First-principles data

| Compound | System | Theory | Remark | Reaction energy for uptake of the ligand [eV] |
|---|---|---|---|---|
| fluorinated m-ZrO₂(1̄11) with 18.0 F/nm² | reaction Zr* + F* + HI(g) → ZrI* + HF(g) at a top Zr atom (originally bonded to 6 F; already out on the surface, 6.4 Å from its lattice site), with surface reconstruction, 1.33 nm² surface cell | rev-vdW-DF2//r²SCAN+rVV10 | not checked against measurements; the surface has many rebuilt forms, and lower ones may exist; the surface is metastable, as it has a lower form | 0.40 |
| α-AlF₃(011̄2) at the hexacoordinated surface site | reaction Al* + F* + HI(g) → AlI* + HF(g) at a top Al atom (originally bonded to 6 F), 1.92 nm² surface cell | r²SCAN+rVV10 | not checked against measurements | 0.51 |